Computed values

When the LaYCu2(110) surface (#225) (5.0 Å thick layer) is calculated with PBEsol, the density of states within about 0.2 eV of the Fermi level is 1.349 states/eV per atom. We ran HSE12 on the YPd3Au4(100) surface (#139) (10.2 Å thick layer) and found that its density of states within about 0.2 eV of the Fermi level is 0.306 states/eV per atom. We ran PBEsol on the CoNi5(101) surface (#123) (7.1 Å thick layer) and found that its density of states within about 0.2 eV of the Fermi level is 1.527 states/eV per atom, its spin polarisation near the Fermi level is -79.66 % and its largest spin moment on one atom is 1.849 μB. We ran r2SCAN+D3(BJ) on MgLa2Y (#99) and found that its density of states within about 0.2 eV of the Fermi level is 1.218 states/eV per atom and its mean Fermi velocity is 2.972 10⁵ m/s. We ran r2SCAN on NiAgCu2Al6 (Cm) and found that its density of states within about 0.2 eV of the Fermi level is 0.245 states/eV per atom. We ran r2SCAN on a (001) film of Ti2TaNb8 (about 12 Å thick (on the ordered crystal's own axes)) and found that its density of states within about 0.2 eV of the Fermi level is 1.402 states/eV per atom. We ran r2SCAN+D3(BJ) on NbWS3Se (#6) and found that its density of states within about 0.2 eV of the Fermi level is 0.389 states/eV per atom. We ran r2SCAN on CaMgLaAg (#99) and found that its density of states within about 0.2 eV of the Fermi level is 0.782 states/eV per atom and its mean Fermi velocity is 3.504 10⁵ m/s. We ran mBEEF on Sc3S2 (#167) and found that its density of states within about 0.2 eV of the Fermi level is 0.697 states/eV per atom. We ran r2SCAN on the Ba3Au(11-20) surface (#166) (13.8 Å thick layer) and found that its density of states within about 0.2 eV of the Fermi level is 1.218 states/eV per atom. We ran HSE06 on the ZrAg4(110) surface (#87) (13.9 Å thick layer) and found that its density of states within about 0.2 eV of the Fermi level is 0.303 states/eV per atom. We ran PBEsol on the VW2Si6(110) surface (#139) (9.0 Å thick layer) and found that its density of states within about 0.2 eV of the Fermi level is 0.647 states/eV per atom. We ran r2SCAN+SOC on the La3Ga2Ge4(010) surface (#12) (8.5 Å thick layer) and found that its density of states within about 0.2 eV of the Fermi level is 0.407 states/eV per atom. We ran PBEsol on the (311) surface of L12 Fe3Ga (Pm-3m) (4.3 Å film) and found that its density of states within about 0.2 eV of the Fermi level is 0.840 states/eV per atom, its spin polarisation near the Fermi level is -44.77 % and its largest spin moment on one atom is 2.570 μB. We ran r2SCAN+rVV10 on ThNiSi (I41md) and found that its density of states within about 0.2 eV of the Fermi level is 0.773 states/eV per atom. When the (100) surface of BaAg2GaGe (P4/nmm) (9.1 Å film) is calculated with r2SCAN+SOC, the density of states within about 0.2 eV of the Fermi level is 0.597 states/eV per atom. When the MgRh2Bi4(10-11) surface (#166) (11.6 Å thick layer) is calculated with rev-vdW-DF2 (remark: doubtful), the density of states within about 0.2 eV of the Fermi level is 0.706 states/eV per atom. When the Sn2AsTe(11-20) surface (#160) (8.2 Å thick layer) is calculated with r2SCAN, the density of states within about 0.2 eV of the Fermi level is 0.167 states/eV per atom. When the ScAgGa(10-10) surface (#189) (19.2 Å thick layer) is calculated with r2SCAN+D3(BJ) (remark: doubtful), the density of states within about 0.2 eV of the Fermi level is 0.481 states/eV per atom. We ran HSE06 on the LaZnAl(110) surface (#12) (15.8 Å thick layer) and found that its density of states within about 0.2 eV of the Fermi level is 0.416 states/eV per atom. We ran HSE06 on a slab cut parallel to the (010) plane of Sc4FeGa (approximately 12 Å thick, indexed in the unit cell of the ordered structure) and found that its density of states within about 0.2 eV of the Fermi level is 0.596 states/eV per atom. When Sc3Ir2In3 (#189) is calculated with HISS, the density of states within about 0.2 eV of the Fermi level is 0.544 states/eV per atom. We ran PBEsol+D3(BJ) on the (100) surface of Mg2Au2Ag (P4/mbm) (11.2 Å film) and found that its density of states within about 0.2 eV of the Fermi level is 0.358 states/eV per atom. When the Sc5Ag4Zn(101) surface (#123) (13.2 Å thick layer) is calculated with PBEsol, the density of states within about 0.2 eV of the Fermi level is 1.075 states/eV per atom. When the MgLaPt4Al2(11-20) surface (#166) (4.3 Å thick layer) is calculated with r2SCAN (remark: doubtful), the density of states within about 0.2 eV of the Fermi level is 0.445 states/eV per atom. We ran HSE06 on the SrPt2CuGa(100) surface (#119) (6.3 Å thick layer) (remark: doubtful) and found that its density of states within about 0.2 eV of the Fermi level is 0.250 states/eV per atom. When the Ca5Ag(101) surface (#123) (11.0 Å thick layer) is calculated with HSE06, the density of states within about 0.2 eV of the Fermi level is 0.959 states/eV per atom. When a slab cut parallel to the (010) plane of Ca6Pd5Ag (≈15-Å-thick layer, film plane {110} in the underlying cubic frame, outermost Ca exchanged for La) is calculated with MS-PBEl, the density of states within about 0.2 eV of the Fermi level is 0.598 states/eV per atom. We ran HSE06 on ordered Mg0.5Cd0.5Te (#12) and found that its density of states within about 0.2 eV of the Fermi level is 0.100 states/eV per atom. When the Ca3Au2AgIn3(10-10) surface (#189) (20.5 Å thick layer) is calculated with vdW-DF3-opt2 (remark: doubtful), the density of states within about 0.2 eV of the Fermi level is 0.483 states/eV per atom. We ran LDA on the (110) surface of SnHgS2 (P-1) (9.2 Å film) and found that its density of states within about 0.2 eV of the Fermi level is 0.182 states/eV per atom. We ran PBEsol on the Y2PdAs2(10-10) surface (#186) (14.7 Å thick layer) and found that its density of states within about 0.2 eV of the Fermi level is 0.443 states/eV per atom.